beta-trisilicon tetranitride, hydrogen-oxygen pair (H<sub>i</sub>–O<sub>i</sub>), N↑ − N↓ equivalent to 0 μB at q = +1 and 1 μB at q = 0 by HSE (remark: one charge is never the lowest (negative U); from an extrapolated curve; such values missed their lab check) -> relaxation energy (charge +1, from the geometry of charge 0) 2.50 eV, Huang Rhys factor (charge +1, from the geometry of charge 0) 24
monoclinic HfO2 (P21/c), C on O's site, on the O site with 4 Hf neighbours at a mean 2.20 Å, net spin 1 μB at charge -1 and 0 μB at charge -2 by HISS (remark: one charge is never the lowest (negative U); such values missed their lab check) -> relaxation energy (charge -1, from the geometry of charge -2) 1.04 eV, Huang Rhys factor (charge -1, from the geometry of charge -2) 27, effective phonon energy (charge -1, along the -1/-2 configuration coordinate) 31 meV, relaxation energy (charge -2, from the geometry of charge -1) 1.05 eV, Huang Rhys factor (charge -2, from the geometry of charge -1) 27, effective phonon energy (charge -2, along the -1/-2 configuration coordinate) 33 meV
α-quartz silicon(IV) oxide (P3<sub>2</sub>21, No. 154), niobium-on-silicon substitution (Nb<sub>Si</sub>), N↑ − N↓ equivalent to 1 μB at q = 0 and 2 μB at q = -1 by HSE (remark: such values missed their lab check) -> relaxation energy (charge 0, from the geometry of charge -1) 1.33 eV, Huang Rhys factor (charge 0, from the geometry of charge -1) 34, effective phonon energy (charge 0, along the 0/-1 configuration coordinate) 32 meV, relaxation energy (charge -1, from the geometry of charge 0) 1.26 eV, Huang Rhys factor (charge -1, from the geometry of charge 0) 31, effective phonon energy (charge -1, along the 0/-1 configuration coordinate) 33 meV
4H-carborundum, phosphorus-hydrogen pair (P<sub>Si</sub>–H<sub>i</sub>), Si(h) site, total magnetization 1 μ_B (q = +1) and 0 μ_B (q = 0), metastable structure at q = +1 by DD-r²SCAN (remark: one charge is never the lowest (negative U); such values missed their lab check) -> relaxation energy (charge +1, from the geometry of charge 0) 0.78 eV, Huang Rhys factor (charge +1, from the geometry of charge 0) 12, effective phonon energy (charge +1, along the +1/0 configuration coordinate) 59 meV, relaxation energy (charge 0, from the geometry of charge +1) 0.83 eV, Huang Rhys factor (charge 0, from the geometry of charge +1) 11, effective phonon energy (charge 0, along the +1/0 configuration coordinate) 73 meV
wurtzite GaN (P63mc), vacancy of N, net spin 0 μB at charge +1 and 1 μB at charge 0 by r²SCAN (remark: one charge would lose its carrier to a band; from an extrapolated curve; such values missed their lab check) -> relaxation energy (charge 0, from the geometry of charge +1) 0.64 eV, Huang Rhys factor (charge 0, from the geometry of charge +1) 23
elemental silicon-I, germanium at an interstitial site (Ge<sub>i</sub>), N↑ − N↓ equivalent to 1 μB at q = +1 and 0 μB at q = 0, higher-lying local minimum at q = +1 by HISS (remark: one charge is never the lowest (negative U); such values missed their lab check) -> relaxation energy (charge +1, from the geometry of charge 0) 0.28 eV, Huang Rhys factor (charge +1, from the geometry of charge 0) 24, effective phonon energy (charge +1, along the +1/0 configuration coordinate) 11 meV, relaxation energy (charge 0, from the geometry of charge +1) 0.33 eV, Huang Rhys factor (charge 0, from the geometry of charge +1) 22, effective phonon energy (charge 0, along the +1/0 configuration coordinate) 15 meV